Zr4Ti (space group Ibam) | r2SCAN | electronic density of states at the Fermi level N(EF): 1.04 per eV per atom
V3Te4 (space group C2/m) | r2SCAN | electronic density of states at the Fermi level N(EF): 0.60 per eV per atom
Nd2AuP3 (space group Pnma) | r2SCAN | electronic density of states at the Fermi level N(EF): 0.089 per eV per atom
TaPd5Au2 (space group I4/mmm) | r2SCAN | electronic density of states at the Fermi level N(EF): 0.37 per eV per atom